DFT results

compound	symmetry	case	functional	remark	result	measured
Fe2C	-	thin (010)-oriented layer, approx. thickness 10 Å, Cr instead of the outermost Fe	PBEsol	-	density of states within about 0.2 eV of the Fermi level 0.857 states/eV per atom; spin polarisation near the Fermi level -11.35 %	-
(110)-oriented Zr3TiRh4 surface	P4/mmm	film 11.0 angstroms in thickness	TM	-	density of states within about 0.2 eV of the Fermi level 0.893 states/eV per atom	-
Ga2S2Te	Cc	-	HSEsol	-	mean electron effective mass 0.26 electron masses	-
(100)-oriented GaAl2As3 surface	Pmn21	film 12.1 angstroms in thickness	PBEsol+D3(BJ)	-	calculated band gap 1.0 eV	-
Cu2ZnSiS4	Pc	Ga_Si defect, site fraction 1/4	HSE06	-	calculated widest gap near the Fermi level 2.887 eV; calculated gap between filled and empty levels 0.000 eV	undoped Cu2ZnSiS4 (orthorhombic, wurtzite-derived, Pmn21): band gap = 3.04 eV
(10-10)-oriented HfMo2N3 surface	P6322	film 4.3 angstroms in thickness	r2SCAN	-	density of states within about 0.2 eV of the Fermi level 0.583 states/eV per atom	-
(100)-oriented FrLiMgTe2 surface	I-4m2	film 6.9 angstroms in thickness	BEEF-vdW	doubtful: the cells may differ in a second way, such as a distortion that only some of them made, so their differences needn't come from the stated change	electron affinity 3.4 eV	-
ZrCoSi	P4/nmm	-	LDA	doubtful: it includes the strain energy of another functional's geometry	formation energy -0.9 eV per atom	-
La3Ni2Ge2	Immm	(010) surface, 8.6 Å film	r²SCAN+rVV10	-	work function 2.8 eV	-
CuZnBi	-	Se substituting for Bi in a sheet, 1 in 8	HSE06	doubtful	work function 4.1 eV	-
In6NP5	Pmm2	N_i^0 defect, simulation box of 24 atoms	HISS	-	calculated widest gap near the Fermi level 0.750 eV; calculated gap between filled and empty levels 0.750 eV; net spin moment of the cell 1 μB; largest spin moment on one atom 0.239 μB	-
La3Pd	Cmcm	Pd_La^0 defect (15-fold site), 24-atom cell, Pd-rich growth conditions	MACE-MPA-0 (machine-learned potential)	-	formation energy -0.2 eV	-
(100)-oriented VGe2 surface	I4/mmm	film 9.7 angstroms in thickness	HSE06	-	density of states within about 0.2 eV of the Fermi level 0.459 states/eV per atom	-
YScSb2	R-3m	Sn_Sb defect, site fraction 1/14	r2SCAN	-	density of states within about 0.4 eV of the Fermi level 0.195 states/eV per atom	-
AgCuAl2Te4	I-42m	-	AM05+U	-	calculated widest gap near the Fermi level 0.787 eV; calculated gap between filled and empty levels 0.787 eV	-
Ir4Rh3	I4/mmm	-	PBEsol	without LO-TO splitting	highest zone-center phonon frequency 225 cm⁻¹	-